Computed values

Compound; Symmetry; Case; Functional; Result
Ti2PtCuAl2; #187; uniaxial strain ε = -0.8% along [1-100]; r2SCAN; computed band gap 0.0 eV
Hf2CoPd3Ge3; Amm2; -; HSE06; volume 16 Å³/atom
CuTePSe; #160; -; SCAN+rVV10; volume 24 Å³/atom
Zr6ZnBi2; P-62m; -; PBEsol; "density of states within about 0.2 eV of the Fermi level 0.570 states/eV per atom; shear modulus (Hill average) 58.33 GPa; Young's modulus (Hill average) 149.0 GPa; elastic constant C11 193.1 GPa; elastic constant C12 81.52 GPa; elastic constant C13 76.63 GPa"